Simulation summary

Within r2SCAN+rVV10, WSi2O7 [No. 131] is found to have a formation energy of -2.53 eV per atom.

Within r2SCAN+U, Ni2CuO4 [No. 15] is found to have a formation energy of -0.89 eV per atom.

Within DFT-r2SCAN, MoNbTi2 [No. 71] is found to have a formation energy of -0.06 eV per atom.

Within DFT-r2SCAN, Th2OsAl3 [P63/mmc] is found to have a formation energy of -0.51 eV per atom.

Within DFT-r2SCAN, Ti3Nb2Mn5 [Amm2] is found to have a formation energy of -0.08 eV per atom.

Within r2SCAN+rVV10, Sc3Se3S [I4132] is found to have a formation energy of -2.02 eV per atom.

Within r2SCAN+U, CrMnO2 [No. 122] is found to have a formation energy of -1.70 eV per atom.

Ni2Mg5LiO8 [No. 71] was studied in r2SCAN+U, where its formation energy equals -2.44 eV per atom.

Pt4Ge5 [P21/m] was studied in DFT-r2SCAN, where its formation energy equals -0.43 eV per atom.

SrSb2 [No. 11] was studied in r2SCAN+rVV10, where its formation energy equals -0.82 eV per atom.

V2Au3P3 [C2/m] was studied in r2SCAN+rVV10, where its formation energy equals -0.42 eV per atom.

Within DFT-PBEsol, Cu3Ni9Ge10Si2 [No. 6] is found to have a formation energy of -0.27 eV per atom.

VAg2CaO4 [No. 2] was studied in r2SCAN+U, where its formation energy equals -2.03 eV per atom.

Within r2SCAN+rVV10, BiNbO5 [P21/c] is found to have a formation energy of -1.87 eV per atom.

GeSi2Te5 [No. 7] was studied in r2SCAN+rVV10, where its formation energy equals -0.05 eV per atom.

Within r2SCAN+rVV10, ZnGa2Te4 (zinc gallium telluride) [No. 7] is found to have a formation energy of -0.44 eV per atom.